Computed values

trigonal NbLi₂N₂ (P-3m1) | r²SCAN+D4 | mass density: 4.87 g/cc | ΔE vs. competing phases: 104 meV atom⁻¹ | DOS at the Fermi level: 0.30 per eV per atom
rhombohedral Ba₄ZrP₄O₁₆ (R-3m) | r²SCAN | mass density: 4.62 g/cc | ΔE vs. competing phases: 32 meV atom⁻¹ | crystal binding energy relative to isolated atoms: 6.00 eV atom⁻¹